Calculated properties

Calculations on Ga incorporated on the In sublattice (Ga_In) (site 2 of 2) in ordered In₀.₄Al₀.₆N [R3m] (1 out of 6) with mTASK yield a calculated largest energy gap near the Fermi level of 2.192 eV and a calculated HOMO-LUMO energy gap ΔEHL of 2.192 eV.
With DFT (r2SCAN), we obtain for Pb incorporated on the Hg sublattice (Pb_Hg) in stannite Cu₂HgGeS₄ (1 out of 4) an a-axis lattice constant of 5.603 Å, a lattice parameter c of 10.34 Å, an average of the 4 shortest interatomic distances from the doping site of 2.773 Å and a relative change in volume per atom of 2.004 %.